Simulation summary

Formula, System, Theory, Remark, Result
bare Ru(0001) slab, "reaction RuCp2 → C10H9Ru* + H* (by C-H scission; RuCp2 = bis(cyclopentadienyl)ruthenium) at a full inhibitor layer of (dimethylamino)trimethylsilane (bound by SiMe3(NMe2) → SiC5H14N* + ½ H2; 1.9 per nm²), 1.57 nm² supercell, gas pressure 10 Pa", transition-state theory on rev-vdW-DF2//r2SCAN+rVV10, "not checked against measurements; an unconfirmed saddle; assumes that the H is carried off; the inhibitors move aside, over an unknown barrier; with estimated vibrations", "base-10 logarithm of the per-site net rate in s⁻¹ at 150 °C, assuming no competing reactions 2.2; base-10 logarithm of the per-site net rate in s⁻¹ at 250 °C, assuming no competing reactions 1.7; base-10 logarithm of the per-site net rate in s⁻¹ at 350 °C, assuming no competing reactions 1.4"
Ir(111) (clean surface), "F atom (bonded to Mo; F-Mo 1.84 Å; one of 2 alike) of intact adsorbed MoF6, θ = 0.98 nm⁻²", RPBE ΔSCF on r2SCAN+rVV10 geometries, "its lab check passed, but had no case like this; partly dissociated, with a bond stretched by over 18%", Fermi-referenced F 1s XPS binding energy calibrated to a single measured peak 683.36 eV